First-principles data

crystal & space group & experiment & method & remark & formation energy [eV per atom] \\
\hline
AlIn3P3As & Amm2 & - & MACE-MPA-0 (machine-learned potential) & - & -0.30 \\
Li2BiSbO6 & R3 & - & SevenNet-l3i5 (machine-learned potential) & - & -1.44 \\
MgGeO3 & C2/m & MgGeO3 (phase not stated): formation enthalpy -1208.3 kJ/mol (298 K) & AM05 & doubtful: it includes the strain energy of another functional's geometry & -2.14 \\
Ti3TaNb2C6 & P2/m & - & PBEsol & - & -0.83 \\